Simulation summary

PbIn2Br4 (space group C2/m); r²SCAN+rVV10 shifted to the HSE06 gap; refractive index at 589 nm (at 19° from c): 2.52; refractive index at 589 nm (along b): 2.74; refractive index at 589 nm (at 49° from a): 2.92
BaPbCd2F8 (space group I-4m2); r²SCAN shifted to the HSE06 gap; refractive index at long wavelengths: 1.65; electronic permittivity: 2.73; refractive index at 589 nm: 1.67; birefringence at long wavelengths: 0.007; birefringence at 589 nm: 0.008; Abbe number: 47
C22H19NOSe (space group P1); HSE; calculated band gap: 3.05 eV
Ca6CuGa5 (space group Cmmm); r²SCAN; nearest neighbours (Ca–Cu): 3.11 Å; nearest neighbours (Ca–Ga): 3.12 Å
Ag3GeS4 (space group I-42m); r²SCAN; band centre from the Fermi level (filled shells, S 3p): -3.06 eV
BaB2S6 (space group Cmce); r²SCAN; electron mass (along c): 1.1 m_e; electron mass (along b): 1.1 m_e; electron mass (along a): 7.5 m_e
Y3Ru2Ge4 (space group C2/m); r²SCAN; energy of formation: -0.82 eV/atom
C4H12Cl4FeN (space group Pma2); r²SCAN+rVV10 shifted to the HSE06 gap; refractive index at long wavelengths: 1.64; electronic permittivity: 2.70; refractive index at 589 nm: 1.68; birefringence at long wavelengths: 0.020; birefringence at 589 nm: 0.027; Abbe number: 24